Simulation summary

| Crystal | Space group | Case | Functional | DOS near EF (about ±0.4 eV) [states/eV per atom] |
|---|---|---|---|---|
| Y4Ge2N | I4/mmm | As_{Ge} defect, substitution level 1/10 | hybrid DFT (HSE06) | 0.538 |
| Nb4O5 | P42/nmc | N_{O} defect (site 1 of 2), substitution level 1/20 | HSE12 | 0.169 |
| B2 AlIr | Pm-3m | Sc_{Ir} defect, substitution level 1/16 | r²SCAN-L | 0.415 |
| GeTe | Fmmm | - | hybrid DFT (HSE06) | 0.192 |